DFT results

| Compound | Case | Method | Shortest O–Rh interatomic distance [Å] | Oxygen solute charge by Bader partitioning [e] | V_Vor of solute O [Å^3] |
|---|---|---|---|---|---|
| O interstitial at the asymmetric Σ75 (3 -4 0)/(2 -11 10) grain boundary in fcc Rh (misorientation 52.2°) | site ranked 116 of 164 by stability with a machine-learned interatomic potential (1 = most stable), 0.92 solute atoms/nm² | r²SCAN | 1.97 | -0.89 | 11.5 |